First-principles data

Compound, Symmetry, Functional, Maximum theoretical power conversion efficiency (PCE) of a solar absorber layer 50 nm thick [%], Refractive-index anisotropy at 589 nm, n at 589 nm, Calculated absorption onset offset E_onset − Eg [eV]
rubidium potassium phosphide (RbKP₃), No. 69, "an independent-particle absorption spectrum (r2SCAN+rVV10, shifted to HSE06's gap)", 14.1, 1.553, 3.08, 0.37
rubidium sodium barium phosphide (Rb₂Na₂BaP₂), No. 166, "an independent-particle absorption spectrum (r2SCAN+rVV10, shifted to HSE06's gap)", 17.2, 0.399, 2.73, 0.16